## (0001)-oriented Au4Ti4N3 surface in P-6m2, #187
r²SCAN results
γ_surf: 0.9 J m⁻²

## FeSiB in C2/m, #12
r²SCAN results
calculated density: 5.25 g/cm3
ΔE vs. competing phases: 58 meV/atom
atomization energy per atom: 5.35 eV/atom
electronic density of states at the Fermi level N(EF): 0.09 per eV per atom

## BeHgTe2 in I-42d, #122
r²SCAN results
G-modulus: 25 GPa
elastic modulus: 64 GPa

## Li4ZnTeO6 in C2/m, (11-1) surface
r²SCAN results
γ_surf: 0.8 J m⁻²